First-principles data

PtPbF₆ in R3̄
functional: optB88-vdW
orientationally averaged effective hole mass (harmonic average): 1.955 m_0

Be₂Ge₂PAs₃ in C2
functional: HSE
orientationally averaged effective hole mass (harmonic average): 0.210 m_0

MnGa₂S₃O in P1
functional: GGA-PBEsol
remark: doubtful
orientationally averaged effective hole mass (harmonic average): 1.681 m_0

Ba2Ca2As2O in I4/mmm
functional: GGA-PBEsol
orientationally averaged effective hole mass (harmonic average): 0.201 m_0
arithmetic mean of the Voigt and Reuss shear moduli: 32.83 GPa
Hill Young's modulus EH: 80.71 GPa
single-crystal elastic constant C11: 105.5 GPa
single-crystal elastic constant C12: 32.46 GPa

Rb₂Na₂MgZn₃As₄ in Fmm2
functional: mBJ
remark: doubtful
orientationally averaged effective hole mass (harmonic average): 0.579 m_0

B₇NP₆ in I4̄m2
functional: GGA-PBEsol
orientationally averaged effective hole mass (harmonic average): 0.314 m_0
arithmetic mean of the Voigt and Reuss shear moduli: 142.4 GPa
Hill Young's modulus EH: 338.9 GPa
single-crystal elastic constant C11: 421.9 GPa
single-crystal elastic constant C12: 31.74 GPa

ScInAlN₃ in P3m1
functional: TPSS
orientationally averaged effective hole mass (harmonic average): 0.677 m_0

Cd2Si2PSb3 in C2
functional: mBEEF
orientationally averaged effective hole mass (harmonic average): 0.140 m_0

Rb₂AsCl₅ in I4mm
functional: PBEsol+D3(BJ)
remark: doubtful
orientationally averaged effective hole mass (harmonic average): 2.284 m_0

Ga₂Al₂As₃Sb in Cmm2
functional: r2SCAN+D3(BJ)
orientationally averaged effective hole mass (harmonic average): 0.173 m_0

LuH₂I in R3̄m
functional: optPBE-vdW
orientationally averaged effective hole mass (harmonic average): 0.452 m_0
arithmetic mean of the Voigt and Reuss shear moduli: 18.95 GPa
Hill Young's modulus EH: 48.03 GPa
single-crystal elastic constant C11: 114.9 GPa
single-crystal elastic constant C12: 32.33 GPa

Y₂In₃Ga₃N₈ in P3m1
functional: BLYP
orientationally averaged effective hole mass (harmonic average): 0.400 m_0

CsAg₂F₃ in Immm
functional: r2SCAN+D3(BJ)-ATM+SOC
orientationally averaged effective hole mass (harmonic average): 2.061 m_0

YNbO4 in P2/c
functional: GGA-PBEsol
orientationally averaged effective hole mass (harmonic average): 1.718 m_0
arithmetic mean of the Voigt and Reuss shear moduli: 69.91 GPa
Hill Young's modulus EH: 183.2 GPa
maximum zone-centre phonon frequency ω_max of the modelled cell: 794.6 cm^-1
VRH Poisson's ratio: 0.310
isotropic aggregate VP: 6.699 km/s

Sc2Ga2InN5 in Immm
functional: GGA-PBEsol
remark: doubtful
orientationally averaged effective hole mass (harmonic average): 0.475 m_0

CaTaVO6 in Cm
functional: PBEsol+U
remark: doubtful
orientationally averaged effective hole mass (harmonic average): 2.132 m_0

SnHfSi₂O₈ in C2/m
functional: GGA-PBEsol
orientationally averaged effective hole mass (harmonic average): 1.497 m_0
arithmetic mean of the Voigt and Reuss shear moduli: 132.2 GPa
Hill Young's modulus EH: 337.0 GPa
VRH Poisson's ratio: 0.275
isotropic aggregate VP: 8.004 km/s

K₂CaI₂Br₂ in Cm
functional: GGA-PBEsol
remark: doubtful
orientationally averaged effective hole mass (harmonic average): 1.493 m_0

Cs₄AuCl₃ in Pm3̄m
functional: r2SCAN+SOC
orientationally averaged effective hole mass (harmonic average): 0.577 m_0

Ba₂Se₅S in C2
functional: r²SCAN
orientationally averaged effective hole mass (harmonic average): 0.670 m_0
maximum zone-centre phonon frequency ω_max of the modelled cell: 370.9 cm^-1

Mg2SrS3 in P-3m1
functional: GLLB-SC
orientationally averaged effective hole mass (harmonic average): 0.603 m_0

AlGa2B2P5 in Imm2
functional: LDA
remark: doubtful: the gap is so narrow that the bands may be inverted
orientationally averaged effective hole mass (harmonic average): 0.405 m_0

Ba₂RhVO₆ in Fm3̄m
functional: r²SCAN
remark: doubtful
orientationally averaged effective hole mass (harmonic average): 2.192 m_0

YTl₂BiSeS₃ in Pm
functional: r²SCAN
orientationally averaged effective hole mass (harmonic average): 0.404 m_0
maximum zone-centre phonon frequency ω_max of the modelled cell: 248.1 cm^-1
mixing enthalpy with respect to P2/m YTl₂BiS₄ and P2/m YTl₂BiSe₄: 6.899 meV atom⁻¹

TlGa₃Te₄S₄ in P1
functional: N12
remark: doubtful: the gap is so narrow that the bands may be inverted
orientationally averaged effective hole mass (harmonic average): 0.523 m_0

Mo₃S₅Se in R3
functional: r2SCAN+SOC
remark: doubtful
orientationally averaged effective hole mass (harmonic average): 1.196 m_0

LiNbOsPb in F4̄3m
functional: MS2
orientationally averaged effective hole mass (harmonic average): 0.475 m_0

Tl3VSeS3 in R3m
functional: r²SCAN
orientationally averaged effective hole mass (harmonic average): 0.898 m_0
maximum zone-centre phonon frequency ω_max of the modelled cell: 471.4 cm^-1
mixing enthalpy with respect to I4̄3m Tl₃VS₄ and I4̄3m Tl₃VSe₄: -1.309 meV atom⁻¹

Ca₄SeS₅ in Cm
functional: r²SCAN
orientationally averaged effective hole mass (harmonic average): 0.474 m_0

CsLi2TeCl in I4mm
functional: GGA-PBEsol
orientationally averaged effective hole mass (harmonic average): 1.019 m_0
arithmetic mean of the Voigt and Reuss shear moduli: 6.83 GPa
Hill Young's modulus EH: 17.61 GPa
single-crystal elastic constant C11: 35.05 GPa
single-crystal elastic constant C12: 3.30 GPa

Na₂Ga₂S₃Se in C2
functional: GGA-PBEsol
orientationally averaged effective hole mass (harmonic average): 0.576 m_0
arithmetic mean of the Voigt and Reuss shear moduli: 10.60 GPa
Hill Young's modulus EH: 28.80 GPa
VRH Poisson's ratio: 0.358
isotropic aggregate VP: 3.869 km/s

Sr₃Sb₂O₈ in R3̄m
functional: HSE
remark: doubtful
orientationally averaged effective hole mass (harmonic average): 3.214 m_0